{"formula": "hexagonal CSi₃Y₅", "sg": "P6₃/mcm", "case": "r2SCAN structure", "xc": "HSE06", "⟨vF⟩ [×10⁵ m/s]": 2.76}
{"formula": "hexagonal La2O3", "sg": "P-3m1", "case": "Mn on La's site, net spin 3 μB at charge +1 and 4 μB at charge 0, in a metastable form at charge +1", "xc": "DD-r²SCAN + one-dimensional multiphonon theory with HSE06 coupling", "remark": "one charge is never the lowest (negative U); may be a broken-symmetry spin state; the host also self-traps holes; from an extrapolated curve; such values missed their lab check badly, and real capture can be far faster", "direct multiphonon hole capture cross-section at room temperature, charge state 0 [cm²]": 8.1e-15}
{"formula": "rock salt titanium mononitride", "xc": "r2SCAN", "remark": "not checked against measurements", "Drude plasma frequency squared, (ħω_p,D)² [eV²]": 61.8}
{"formula": "Nb-doped InGaZnO₄ (R3m, 6.25% of Ga sites, 7.7×10²⁰ cm⁻³)", "case": "crystal with Ga and Zn in separate layers, periodic array of neutral dopants, at the undoped r2SCAN lattice, site symmetry m, no spin-orbit coupling", "xc": "r2SCAN", "remark": "not checked against measurements; another form is close in energy, and other methods may prefer it", "spin magnetic moment per dopant atom [μ_B]": 0.89, "spin magnetic moment at the Nb site [μ_B]": 0.68, "magnetic moment on the atoms neighboring Nb [μ_B]": 0.04}
{"formula": "Si0.5Ge0.5(100)-(2×1), with one F on each dimer atom", "case": "etch step (*Si)SiF3 + F(g) → *Si• + SiF4(g) (F• breaking the last Si-Si back bond; once the site has reacted with 2 F2), at a site where one Si atom starts bonded to F at 1.56, F at 1.59, F at 1.60, Si at 2.34 Å, 1.22 nm² cell", "xc": "HSE06-D3(BJ)//r²SCAN+rVV10", "remark": "this method missed its lab check on barriers; its electronic state is in doubt; no saddle was found; one random arrangement of the alloy; semilocal DFT tends to lower or remove radicals' barriers", "overall energy barrier, desorption included (largest energy rise from any state to any later state) [eV]": 0.49}
{"formula": "threefold-coordinated Si with two C and one N neighbours and an unpaired dangling bond, near the nitrided SiO₂/4H-SiC(112̄0) interface", "case": "0.6 Å into the 4H-SiC from interface 2, total charge +1, reaction: Si-H + H in a bond of the channel → bare Si + H2", "xc": "HISS", "remark": "one path at one site in one model; the bonds that change differ from those named; the same calculation in HSE06 missed its lab check", "energy of the initial state relative to the neutral dangling bond alone, H2 in the gas and a hole at the valence edge of 4H-SiC [eV]": -1.80, "energy of the transition state relative to the neutral dangling bond alone, H2 in the gas and a hole at the valence edge of 4H-SiC [eV]": -0.74, "energy of the final state relative to the neutral dangling bond alone, H2 in the gas and a hole at the valence edge of 4H-SiC [eV]": -1.87}
{"formula": "cubic molybdenum (Mo)", "sg": "Im3̄m", "case": "Y substituting for Mo at the unstable stacking fault for 1/2[111̄] slip on (112)", "xc": "r2SCAN", "yttrium Bader net charge at the nearest site to the fault plane [e]": 1.31, "shortest interatomic distance from Y at the site adjacent to the fault plane (closest site) [Å]": 2.818, "net atomic charge of Y from Bader analysis, far from the fault [e]": 1.23, "dNN(Y) far from the fault [Å]": 2.805, "relaxation volume far from the fault [Å³]": 7.6}
{"formula": "aqueous cleavage of the Si-N bond of Si(OSi(OH)3)(OH)2-NHSiH3 (a cluster model of nitride with silica on it) by acid hydrolysis with H3O⁺", "case": "3 further explicit waters, etchant at 1 mol/L, associative path", "xc": "ωB97M-V/C-PCM//B3LYP-D4", "remark": "this method missed its lab check", "reactant-complex free energy at 25 °C, referenced to the free reactants [kJ mol⁻¹]": 13.1, "ΔG‡(TS1) vs. separated reactants (Si–O formation, 25 °C) [kJ mol⁻¹]": 21.3, "Gibbs free energy of the first intermediate (adduct) relative to the separated reactants at 25 °C [kJ mol⁻¹]": 20.6, "relative Gibbs energy of the adduct INT2 (25 °C, separated reactants as zero) [kJ mol⁻¹]": 28.7, "free energy at 25 °C of the third activated complex (cleavage of the Si-N bond) with the separated reactants taken as zero [kJ mol⁻¹]": 35.1, "relative free energy of the product complex (PC) at 25 °C, with the sum of the isolated reactants set to zero [kJ mol⁻¹]": -41.8}
{"formula": "amorphous HfO2 with 6.7 OH per nm²", "case": "reaction [C2H5O]* + Hf(OtBu)4 → OtBu* + [C2H5O]Hf(OtBu)3 (Hf(OtBu)4 = tetrakis(tert-butoxo)hafnium) at a full inhibitor layer of ethanol (bound by EtOH + OH* → C2H5O* + H2O; 5.9 per nm²), 1.19 nm² cell", "xc": "HSE06-D3(BJ)//r²SCAN+rVV10", "remark": "not checked against measurements; in the adsorbed product the ligand only bridges to the surface; one patch of a glass that a learned potential made", "ΔE_rxn (separated reactants → adsorbed products) [eV]": 1.75}
{"formula": "low-cristobalite SiO₂ (101) facet terminated by single silanols at 4.9/nm²", "case": "O atom (in H3OSi; bonded to H and Si; accepting an H bond from O, donating an H bond to O) of the adsorbed product of the step O-SiH2I* + H2O → O-SiH2(OH)* + HI (earlier: SiH2I2 binds at O-H and loses I as HI), coverage 0.61 per nm²", "xc": "PBEsol ΔSCF on r²SCAN+rVV10 geometries", "remark": "not checked against measurements; the product may have lower forms", "ΔEB(O 1s) relative to O bound to 2 H in H₂O(g) [eV]": -1.50}
{"formula": "4-atom Ti cluster on the bare AlN(101̄0) surface", "case": "lowest form found, unreacted with the surface", "xc": "HSE06+D3(BJ)//r²SCAN+rVV10", "remark": "the same calculation in r2SCAN+rVV10 missed its lab check; a much lower form may have been missed; the program warned about an electronic state; the flat form isn't level", "splitting energy into 2-atom + 2-atom adsorbed clusters [eV]": 1.70}
{"formula": "ScAl7N8", "sg": "Cm", "case": "Na on Sc's site, an ordered alloy", "xc": "DD-RSH-CAM", "emission bandwidth at room temperature for electron capture by a center of charge -1 [eV]": 0.62}
{"formula": "Al2Lu", "sg": "Fd-3m", "case": "Al vacancy", "xc": "PBEsol + dilute-defect thermodynamics", "remark": "the same calculation in r2SCAN missed its lab check on diffusion in compounds", "effective formation energy at 300 °C in the stoichiometric crystal [eV]": 1.61, "effective defect formation energy E_f,eff from the local Arrhenius slope of concentration at 300 °C, off-stoichiometric with 0.2 at.% excess Al [eV]": 2.11, "effective defect formation energy E_f,eff from the local Arrhenius slope of concentration at 300 °C, off-stoichiometric with 0.2 at.% excess Lu [eV]": 1.11}
{"formula": "gas-phase protolysis Ir(MeCp)(cod) + HCl → Ir(cod)Cl + MeCpH", "case": "MeCpH: 1-methylcyclopentadiene, cod: 1,5-cyclooctadiene", "xc": "ωB97M-V//ωB97X-D3(BJ)", "Eckart tunnelling correction κ for the highest-energy TS at 100 °C": 1, "Eckart tunnelling correction κ for the highest-energy TS at 200 °C": 1, "Eckart tunnelling correction κ for the highest-energy TS at 300 °C": 1, "Eckart tunnelling correction κ for the highest-energy TS at 400 °C": 1}
{"formula": "O vacancy near the interface of monoclinic HfO₂ with its (001) face on amorphous SiO₂", "case": "0.2 Å into the monoclinic HfO2 from interface 1", "xc": "TASK", "remark": "one site in one model; one charge is only metastable; the defect moves or rebonds away from this site; the same calculation in HSE06 missed its lab check", "+2/+1 transition energy with respect to the valence-band top of monoclinic HfO₂ [eV]": 6.78}
{"formula": "tetragonal pentatungsten trisilicide (W₅Si₃)", "sg": "I4/mcm", "case": "off-center Cl on the Si site, the 4a Si site", "xc": "r2SCAN", "relaxation volume in a 192-site supercell [Å³]": 8.6, "d_min(defect–W) [Å]": 2.28, "off-center displacement of the Cl defect atom [Å]": 0.82, "Bader net charge of the chlorine atom forming the defect [e]": -0.88}
{"formula": "dissociative electron attachment to gas-phase Co(CO)₂(NO) producing Co(CO)₂⁻ and NO", "xc": "B2GP-PLYP-D3(BJ)//ωB97X-D3(BJ)", "remark": "not checked against measurements; a ground state's spin is unsure", "thermochemical threshold at 0 K [eV]": 0.98}
{"formula": "amorphous In-Ga oxide (In:Ga = 3:1)", "case": "O vacancy (charge +1; the missing O was bonded to 4 In; nearest metals In at 2.0 Å, In at 2.2 Å, In at 2.3 Å, In at 3.0 Å and Ga at 3.2 Å)", "xc": "LAK on r²SCAN geometries", "remark": "not checked against measurements; a learned potential made the glass; it may ionize in a larger cell; this form is never the stable one in HSE06", "square root of the second central moment of the full EPR spectrum due to In, Ga and H hyperfine interactions [mT]": 583.3, "rms EPR linewidth ΔB_rms (whole pattern, In, Ga and H hyperfine structure, top-contributing nucleus left out) [mT]": 45.4, "spin delocalization (participation ratio, fraction of the ~180-atom cell)": 0.037}
{"formula": "wurtzite AlN with Mg on 16.7% of the cation sites and Hf on 16.7% of the cation sites", "case": "(0001) film at +1% biaxial strain, one quasi-random Al32Mg8Hf8N48 cell, single domain", "xc": "r²SCAN+rVV10", "remark": "not checked against measurements", "elastic stiffness coefficient c11 (Voigt notation) [GPa]": 303, "elastic stiffness coefficient c12 (Voigt notation) [GPa]": 133, "elastic stiffness coefficient c13 (Voigt notation) [GPa]": 122, "elastic stiffness coefficient c33 (Voigt notation) [GPa]": 205, "elastic stiffness coefficient c44 (Voigt notation) [GPa]": 107}
{"formula": "B2 AlY", "xc": "r²SCAN + Boltzmann transport with electron-phonon scattering", "remark": "this method missed its lab check on Hall coefficients for a constant mean free path; the phonons aren't converged", "weak-field ordinary Hall coefficient at 295 K [×10⁻¹⁰ m³/C]": -3.72, "295 K carrier Hall mobility (phonon scattering only) [cm²/(V s)]": 17}
{"formula": "CHF₃ on the clean rutile TiO₂(110) surface", "case": "coverage 0.87 per nm², intact", "xc": "r²SCAN+rVV10", "shortest F_ads–Ti_surf bond distance [Å]": 2.51, "largest-magnitude change in C-F bond length on adsorption (signed) [Å]": 0.027, "largest-magnitude change in C-H bond length on adsorption (signed) [Å]": -0.003}
{"formula": "the reaction NHNH* → NHN* + H* on Ru(10-11)", "xc": "RPBE//rev-vdW-DF2", "forward barrier Ea,fwd, referenced to the adsorbed reactant [eV]": 1.01, "ETS relative to the gas-phase reactant [eV]": -1.39}
{"formula": "amorphous Si₃N₄ film surface with NH₂ and NH site densities of 4.3 and 4.3 nm⁻², respectively", "case": "reaction Ru(dmbd)(CO)3 → Ru(dmbd)(CO)2* + CO (Ru(dmbd)(CO)3 = tricarbonyl(2,3-dimethylbutadiene)ruthenium) at a full inhibitor layer of acetylacetone (enol) (bound by Hacac + NH2* → C5H7O2* + NH3; 3.4 per nm²), less one molecule per cell,, 1.16 nm² cell, gas at 10 Pa", "xc": "transition-state theory on r²SCAN+rVV10", "remark": "not checked against measurements; a higher saddle may lie on the way; a spectator ligand has slipped on or left its metal; from a constrained structure, not a true saddle; its edge-sharing tetrahedra may be unusually reactive; one patch of a glass that a learned potential made; the constraint may raise the top; the slab has a lower form; the true top may be higher; with estimated vibrations", "log10 of the attempt frequency for reaction from the adsorbed state in s⁻¹ at 250 °C": 14.2, "log10 k_fwd (k_fwd in s⁻¹, adsorbed reactant) at 250 °C": -21.5}
{"formula": "amorphous MoO₃ with an OH density of 4.1 nm⁻², as a model of native Mo oxide", "case": "reaction Ru(tmm)(CO)3 → Ru(tmm)(CO)2* + CO (Ru(tmm)(CO)3 = tricarbonyl(trimethylenemethane)ruthenium) at a full inhibitor layer of 3-hexyne (bound by hexyne + H* → C6H11*; 2.7 per nm²), 1.46 nm² cell", "xc": "r²SCAN+rVV10", "remark": "not checked against measurements; one patch of a glass that a learned potential made", "ΔE_rxn (separated reactants → adsorbed products) [eV]": 1.15, "E(separated products) − E(separated reactants) [eV]": 1.27}